First-principles data

P substituting for O (PO) (site 3 of 3) in InMoO4F (space group #12) (1 in 16) was studied in PBEsol, where its substitution energy equals 5.0 eV. Within HSE06, B substituting for C (BC) (next to 1 Si and 3 W) in NbWSi2C4 (space group #156) (1 in 16) is found to have a substitution energy of 0.5 eV. Se substituting for Cl (SeCl) (site 1 of 2) in CaHCl2 (space group #2) (1 in 20) was studied in HSE06, where its calculated widest DOS gap near the Fermi level EF equals 3.949 eV, its calculated HOMO-LUMO energy gap ΔEHL equals 1.925 eV, its cell spin magnetic moment equals 1 Bohr magnetons and its largest atomic spin magnetic moment equals 0.721 Bohr magnetons. Mg2Au3Ag4 (space group #12) was studied in HSEsol, where its DOS near EF (about ±0.4 eV) equals 0.234 states/eV per atom. InAl3As4 (space group Pmm2) was studied in GW (G0W0 from PBE), where its calculated band gap equals 1.8 eV. Within r²SCAN, HgMnO3 (space group #148) is found to have an a of 5.138 Å and a cell length c of 15.46 Å. Li substituting for Sc (LiSc) in ScAlO3 perovskite (space group #62) (1 in 8) was studied in HISS, where its calculated widest DOS gap near the Fermi level EF equals 4.816 eV, its calculated HOMO-LUMO energy gap ΔEHL equals 2.674 eV, its cell spin magnetic moment equals 2 Bohr magnetons and its largest atomic spin magnetic moment equals 0.767 Bohr magnetons. A neutral H interstitial defect (H(i)) in CoNiAs (space group #189) (27-atom cell) was studied in PBEsol, where its DOS near EF (about ±0.4 eV) equals 0.687 states/eV per atom. MgZn4Se5 (space group I-4) was studied in PBEsol, where its formation energy per atom equals -0.8 eV per atom. Mn substituting for Bi (MnBi) (site 2 of 2) in Ba8Bi5Te (space group #82) (1 in 10) was studied in r²SCAN, where its a equals 10.67 Å, its cell length c equals 10.71 Å, its average distance from the dopant site to its 8 nearest neighbors equals 3.871 Å and its ΔV_atom/V_atom equals 0.777 %. A neutral He interstitial defect (He(i)) in Y3Si2 (space group #127) (30-atom cell) was studied in PBEsol, where its DOS near EF (about ±0.4 eV) equals 0.834 states/eV per atom. The (11-20) surface of KNaTeBr6 (space group P312) (11.0 Å film) was studied in HSE06, where its calculated Eg^dir equals 1.847 eV. Zn substituting for Ga (ZnGa) in Ca2GaAl2 (space group #12) (1 in 6) was studied in PBEsol, where its DOS near EF (about ±0.4 eV) equals 0.500 states/eV per atom. Within LDA, Cs substituting for Ba (CsBa) (site 1 of 2) in KBa2TlI6 (space group #146) (1 in 8) (remark: doubtful: the moment doesn't fit the electron count, so bands are partly filled on this k-mesh) is found to have a calculated widest DOS gap near the Fermi level EF of 3.345 eV and a calculated HOMO-LUMO energy gap ΔEHL of 0.060 eV. Within PBEsol+SOC, KCeSiS4 (space group P21) (remark: doubtful: the moment doesn't fit the electron count, so bands are partly filled on this k-mesh) is found to have a largest atomic spin magnetic moment of 0.903 Bohr magnetons and a maximum magnitude of the site-projected orbital moment of 0.833 Bohr magnetons. Within r2SCAN+SOC, In substituting for Sn (InSn) (site 1 of 3) in Sr2Cu3ZnSn4 (space group #21) (1 in 12) is found to have a DOS near EF (about ±0.4 eV) of 0.342 states/eV per atom. LuYO4 (space group #8) was studied in PBEsol, where its Debye characteristic temperature from elastic data equals 438.0 K. The (100) surface of Ti3Au4Al (space group #139) (6.6 Å film) was studied in r²SCAN (remark: doubtful: it includes the strain energy of another functional's geometry), where its E_surf equals 1.4 J/m2. HfRh6Sn (space group #123) was studied in HSE06, where its DOS near EF (about ±0.4 eV) equals 0.490 states/eV per atom. Within PBEsol, the (010) surface of La2STe2 (space group #36) (8.8 Å film) is found to have a calculated band gap of 1.4 eV. GeBi2S2Te2 (space group #160) was studied in rVV10, where its mean atomic volume equals 30 Å³/atom. Within r²SCAN, the (100) surface of BeCd3Te4 (space group #121) (15.7 Å film) is found to have an ionization potential of 5.7 eV. Within r²SCAN, a neutral H interstitial in Cd3InAlO6 (space group R3m) (33-atom cell) is found to have a displacement d_max of the most displaced host atom of 0.352 Å. Within HISS, Ir2NiGe4 (space group #12) is found to have a calculated band gap of 0.0 eV. The (10-11) surface of Pt3Ag2 (space group R-3m) (4.8 Å film) was studied in r2SCAN+SOC, where its workfunction equals 5.2 eV. Within HSE06, the (10-10) surface of BaMg2FeH8 (space group #164) (11.7 Å film) is found to have a separation of the film's two opposite outermost atomic planes of 10.61 Å and a shortest interatomic distance of 1.568 Å. Within BEEF-vdW, Ba3Hg10In (space group #12) is found to have a DOS near EF (about ±0.4 eV) of 0.519 states/eV per atom. Within SOGGA, Zn substituting for Cu (ZnCu) in stannite Cu2HgSnSe4 (space group #121) (1 in 8) (remark: doubtful: it includes the strain energy of another functional's geometry) is found to have a substitution energy of -0.3 eV. Co substituting for Ag in orthorhombic AgCNS (space group Pnnm) (1 in 8) was studied in PBEsol+SOC, where its cell spin magnetic moment equals 2.001 Bohr magnetons, its largest atomic spin magnetic moment equals 1.786 Bohr magnetons and its maximum magnitude of the site-projected orbital moment equals 0.141 Bohr magnetons. Hg substituting for Al (HgAl) (next to 1 As and 3 P) in In2Al2P3As (space group #156) (1 in 8) was studied in r²SCAN, where its a equals 4.059 Å, its cell length c equals 13.42 Å, its average distance from the dopant site to its 4 nearest neighbors equals 2.580 Å and its ΔV_atom/V_atom equals 1.088 %. Within TM, O substituting for F (OF) (4-fold site) in NaF3 (space group #166) (1 in 24) is found to have a calculated widest DOS gap near the Fermi level EF of 1.329 eV and a calculated HOMO-LUMO energy gap ΔEHL of 0.000 eV. The (311) surface of L12 Pd3Cu (11.5 Å film) was studied in SOGGA, where its workfunction equals 4.9 eV.